Calculated properties

1. otherwise clean Ge(001)-2×1, with one Sb atom as the first atom's partner in its dimer, reaction H* + H* → H2(g) (recombinative desorption) at neighbouring atoms of two dimers in one row (Ge-H and Ge-H), 2.56 nm² cell: r2SCAN+rVV10 (remark: this method missed its lab check on barriers) activation energy 1.64 eV, reverse activation barrier measured from the adsorbed final state 0.38 eV
2. gaseous Ga(AsH3)⁻, anion of: (arsine)gallium: ωB97M-V//ωB97X-D3(BJ) multiplicity of the electronic ground state 3